orthorhombic YTeO3(NO3) [Cmce] | r²SCAN+rVV10 | theoretical Eg (1L) 3.66 eV | theoretical minimum vertical band gap of the free-standing layer 3.67 eV | theoretical single-layer band gap including spin-orbit interaction 3.65 eV